PBE0-D3(BJ)//ωB97X-D3(BJ) predicts that the gas-phase dissociative electron attachment e⁻ + CoEt(CO)4 → Co(CO)4⁻ + C2H5 (remark: not checked against measurements; the double hybrid and the other functionals disagree) has an Eth (thermochemical, 0 K) of -1.13 eV. HSE06 gives the complex formed by a Ti-for-Hf substitution and a S-for-O substitution (Ti_Hf–S_O) in monoclinic hafnium oxide in No. 14 (charge +1, spin 1/2, on the O site with 3 Hf at a mean 2.08 Å, about C1 symmetry, nucleus: Hf with 6 O at 2.03 to 2.21 Å and 1 S at 2.87 Å, 2.87 Å from the atom with the most spin) (remark: this charge is never the stable one; the isotropic part lacks core polarization) an isotropic hyperfine coupling constant of ¹⁷⁷Hf of 10.2 MHz and an axial part (A∥ − A_iso)/2 of the ¹⁷⁷Hf hyperfine tensor of 3.94 MHz. r2SCAN with a full core hole gives an O atom (neighbours In at 2.11 Å (which has 5 O), In at 2.18 Å (5 O), In at 2.27 Å (6 O), In at 2.27 Å (6 O); 2.71 Å from the defect) at an O vacancy (charge 0; the missing O was bonded to 4 In; nearest metals In at 2.0 Å, In at 2.1 Å, In at 2.3 Å, In at 2.8 Å and In at 3.4 Å) in amorphous In2O3 (1 eV broadening, energy scale calibrated to ZnO's measured peak) (remark: such values missed their lab check; a learned potential made the glass; the structure isn't a minimum in HSE06; it may ionize in a larger cell) a photon energy at which the O K-edge absorption cross section first reaches 0.25 Mb of 531.39 eV, a center of mass of the O K-edge XAS spectrum between 528 and 548 eV of 537.98 eV, an E_peak (O K-edge XAS, peak 1 of 3) of 533.7 eV, an energy of the 2nd of 3 peaks in the O K-edge XANES of 536.3 eV and an O K-edge XANES peak position (peak 3 of 3) of 539.2 eV. ωB97M-V//r2SCAN+rVV10 predicts that the reaction La* + NbCl5(g) → [1 Nb in La's place, with 2 Cl adsorbed]* + LaCl3(g) at a top La atom (originally bonded to 6 O) on La2O3(0001) (hexagonal, bare surface) (lateral cell area of 1.20 nm²) (remark: not checked against measurements) has a reaction energy of the conversion of -3.52 eV. r2SCAN+rVV10 gives a metal–ferroelectric–metal stack (P4mm PbZr0.5Ti0.5O3 (001) film, RhAl (001) electrodes with Rh termination, short-circuited) (17 cation planes thick, ending in (Zr,Ti)O2, ordered alloy, CsCl-type RhAl strained to fit the film, abrupt single-domain model, at the interface that the polarization points away from) (remark: not checked against measurements; the electrode is strained by up to 5.2%) an area-normalised count of contacts from film titanium to electrode rhodium of 12.6 per nm², a shortest Ti(film)–Rh(electrode) distance of 3.14 Å and an average Ti(film)–Rh(electrode) contact distance of 3.14 Å. r2SCAN+rVV10//rev-vdW-DF2 predicts that dissociation of adsorbed MoF into adsorbed Mo and F on Si-terminated Mo3Si(110) precovered with 14.8 Si per nm² (simulation cell of 1.35 nm² in the surface plane) (remark: the same calculation in rev-vdW-DF2 missed its lab check on clean surfaces' barriers; the layer has a lower arrangement that the search missed; the barrier may be too high, as the path starts above the reactants' lowest state; the saddle has no imaginary mode on a rigid slab; the surface itself rearranges; a lower path, on which other bonds change too, may exist) has a change in transition-state energy from the clean surface, with both energies relative to the gas of -0.84 eV. PBEsol on HSE06 geometries gives the complex formed by the C self-interstitial and a Sc-for-Si substitution (C_i–Sc_Si) in 4H-silicon carbide (4H polytype, charge 0, spin 1/2, on the quasi-cubic site of Si, about Cs symmetry, nucleus: Si with 4 C at 1.75 to 1.86 Å, 2.82 Å from the atom with the most spin) (remark: the isotropic part lacks core polarization) a Fermi-contact hyperfine coupling a for silicon-29 of -73.1 MHz and a ²⁹Si anisotropic HFCC A_aniso (A∥ = A_iso + 2A_aniso) of -11.8 MHz. PBEsol on HSE06 geometries gives interstitial Co in zinc-blende SiGe in F-43m (an ordered alloy, charge +1, spin 1, about Td symmetry, nucleus: Co with 4 Si at 2.45 to 2.46 Å and 6 Ge at 2.80 to 2.81 Å, part of the defect and with the most spin) a ∫(ρ↑ − ρ↓) dV over the atom's Voronoi cell of 1.398 electrons. r2SCAN gives an O atom (bonded to 1 In and 3 Zn; 3.40 Å from the defect) at an O vacancy with one H 3.0 Å away (charge -1; as H on metal; the missing O was bonded to 1 In and 3 Zn; the metals nearest to the vacant site are Zn at 1.4 Å, Zn at 1.5 Å, In at 2.1 Å, Zn at 2.5 Å and Zn at 3.2 Å) in a-In-Zn-O (cation ratio In:Zn = 1:3) (remark: such values missed their lab check; a learned potential made the glass; it may ionize in a larger cell; metals trap two of the electrons, and in HSE06 such forms are almost never as stable as charge +1) a ¹⁷O quadrupolar coupling constant C_Q of -1.36 MHz and a quadrupolar asymmetry of 0.84. HSE06 predicts that an added Mg atom (bonded to 3 O at 1.95 to 2.08 Å and 1 As at 2.50 Å; at the interface) at a Ga dangling bond (backed by two As and one O) with Mg in place of the Ga (charge 0; at the interface) in a stack of Al2O3 film on the Ga-terminated GaAs(001) substrate (remark: one small model of the interface; includes a wider rearrangement of the stack; atoms move off their sites; the defect has rebonded away from its first site) has a ground-state intrinsic atomic orbital (IAO) charge on the magnesium atom of 1.61 e. r2SCAN+rVV10 + harmonic transition-state theory on rescaled r2SCAN geometries and vibrations gives H_i migration in tantalum disilicide (TaSi2) in No. 180 (slowest axis, which lies in the (001) plane, without tunneling correction) (remark: not checked against measurements) a common logarithm of the diffusion constant in m² s⁻¹ at 100 °C of -13.0, a common logarithm of the diffusion constant in m² s⁻¹ at 400 °C of -10.0, a common logarithm of the diffusion constant in m² s⁻¹ at 800 °C of -8.7, an Arrhenius activation energy Ea of diffusion at 400 °C of 0.48 eV and a log₁₀[D₀/(m² s⁻¹)] at 400 °C of -6.4. r2SCAN on HSE06 geometries predicts that C on B's site next to a vacancy of B in h-BN in P63/mmc (at the measured lattice, charge 0, spin 1, about Cs symmetry, nucleus: N with 2 B at 1.40 Å, with the most spin) (remark: not fully relaxed; in a test radical the isotropic part was over 25% off the all-electron value) has a ¹⁴N isotropic hyperfine coupling constant of 53.2 MHz and a ¹⁴N anisotropic hyperfine constant b (A∥ = a + 2b) of 19.5 MHz.